compound & space group & case & method & remark & result \\
\hline
wz-GaN:Sr,Si with 8.33% Sr and 8.33% Si as percentages of all cation sites & - & cell and ions relaxed to zero stress, single Ga40Sr4Si4N48 SQS cell & DFT-PBEsol & not checked against measurements & longitudinal sound velocity v_33^D 7.36 km/s \\
β-Si3N4 & P63/m & interstitial O next to interstitial O, charge -1, C1 symmetry, atom: the defect's O with the shorter distance to its nearest Si, with 2 Si as neighbours & DFT-r2SCAN & - & Einstein frequency along the stiffest axis (all other atoms fixed) 833 cm⁻¹; single-atom vibrational frequency along the axis of intermediate stiffness with all other atoms frozen 511 cm⁻¹; ν̃_E (softest axis, all other atoms fixed) 444 cm⁻¹ \\
clean Ir(111) surface & - & C atom (bonded to 3 F and C; C-F 1.34 to 1.35 Å, C-C 1.53 Å) of intact adsorbed hexafluoroacetylacetone (enol), adsorbed at a surface density of 0.98 × 10¹⁴ per cm² & r2SCAN on r2SCAN+rVV10 geometries & - & Q_Bader of C (ground state) 1.85 e; Bader charge of C with the core hole (hole charge included) 0.86 e; gain in QTAIM electron population of the adsorbate due to the core hole (exaggerates the charge transfer) 0.65 \\
Zr substituting for Ti in amorphous Ti42C17N41 & - & averaged over sites & RPBE on r2SCAN geometries & not checked against measurements; a learned potential made the glass; some hops differ from the host atom's; sites were chosen for an easy hop of the host's atom & defect-pair binding energy with a neighbouring V_Ti (positive: attractive, negative: repulsive) 0.20 eV; ΔQ relative to Ti self-diffusion (ΔE_m − E_b, vacancy mechanism, E_b > 0 for attraction) -0.56 eV \\
TiNF3* on N/Ti-terminated TiN(100) & - & - & r2SCAN+rVV10//rev-vdW-DF2 & the same calculation in rev-vdW-DF2 missed its lab check & formation energy relative to Ti(s), HF(g), NH3(g) and H2(g) -7.46 eV \\
hexagonal lanthanum oxide & P-3m1, #164 & vacancy-assisted diffusion of substitutional Hf on La sites, path: the lowest for long-range travel within one plane, charge -2 & DFT-PBEsol & not checked against measurements & migration barrier 1.92 eV \\
loss of I⁻ from MoI4 on gas-phase electron attachment to leave neutral MoI3 & - & - & PBE0-D3(BJ)//ωB97X-D3(BJ) & not checked against measurements & thermodynamic threshold (T = 0 K) -0.63 eV \\
isolated neutral I–Ir atom pair & - & spin-polarized (unrestricted), lowest state found & scalar-relativistic ωB97M-V & unlike r2SCAN's & net number of unpaired spins at a separation of 0.4 Å 0.00; net number of unpaired spins at a separation of 1.2 Å 0.00 \\